Computed values

VFeF6 (space group No. 148), nickel on the iron site, 1 in 4 by HLE16 → total spin magnetic moment of the cell 10 μB, highest spin magnetic moment among all atomic sites 4.126 μB
In3GaP4 (space group R3m), Pb substituting for In (site 2 of 6), 1 in 18 by N12 (remark: doubtful) → total spin magnetic moment of the cell 0.255 μB, highest spin magnetic moment among all atomic sites 0.029 μB
NaBa4CuC2O10 (space group No. 121), neutral vacancy on the barium sublattice, 36-atom cell by GGA-PBEsol → total spin magnetic moment of the cell 2 μB, highest spin magnetic moment among all atomic sites 0.422 μB
YAlO3 (yttrium orthoaluminate) (space group No. 62), carbon on the oxygen site (5-fold site), 1 in 24 by GGA-PBEsol → total spin magnetic moment of the cell 2 μB, highest spin magnetic moment among all atomic sites 0.986 μB